Calculated properties

wurtzite GaN [P63mc], Rh at the Ga position (RhGa), charge +1, spin 1/2, about C1 symmetry, nucleus: Ga with 4 N at 1.94 to 1.99 Å, 3.24 Å from the atom with the most spin; HSE06 (remark: the isotropic part lacks core polarization); isotropic ⁶⁹Ga hyperfine coupling a: 25.7 MHz; axial ⁶⁹Ga hyperfine coupling b (A∥ = a + 2b): 2.42 MHz